Simulation summary

With DFT (r2SCAN), we obtain for Ba5CaSi2O2 (Imm2, no. 44) a mean separation ⟨d⟩ between barium and its 2 closest neighbors of 2.727 Å.
Calculations on Ba5Ca3Cd2 (P1, no. 1) with DFT (r2SCAN) yield a mean separation ⟨d⟩ between barium and its 2 closest neighbors of 3.575 Å.